Computed values

LC-ωPBE-D3(BJ)/SMD//B3LYP-D4 run on Si nitride Si-N scission by H3PO4 (Si(OH)3-NH2 cluster, aqueous phase), associative pathway, 4 additional explicit waters, etchant concentration 1 mol/L (remark: this method missed its lab check; the change with temperature is unreliable; ωB97M-V's Si-N barriers are far below those from measured etch rates) finished: log10 of the reaction rate per bond in 1/s from the Eyring equation at 80 °C with 1 M etchant = 9.0, log10 of the reaction rate per bond in 1/s from the Eyring equation at 160 °C with 1 M etchant = 9.2
DLPNO-CCSD(T)/CBS//B3LYP-D4 plus ωB97M-V/SMD solvation run on aqueous-phase hydrolysis of the Si-O linkage by water in the Si(OH)F2-OSiH3 cluster representing SiO2, microsolvated by 3 additional waters, in pure water, associative channel (remark: this method missed its lab check; the change with temperature is unreliable) finished: log10(k_Eyring/s⁻¹) per bond at 80 °C in pure water = 4.0, log10(k_Eyring/s⁻¹) per bond at 160 °C in pure water = 3.9